Within r²SCAN, K2PdSb2 (space group Cmcm) is found to have an ε_∞ of 9.84.